First-principles data

r2SCAN predicts that MgGaAlS<sub>4</sub> (space group Imma, No. 74) has a gallium 4s occupation number per atom of 1.0, a VBM-referenced center of mass of the occupied Ga 4s partial DOS of -7.69 eV, a gallium 4p occupation number per atom of 1.6, an aluminum 3p occupation number per atom of 1.7, a sulfur 3p occupation number per atom of 4.9 and a VBM-referenced center of mass of the occupied S 3p partial DOS of -2.44 eV.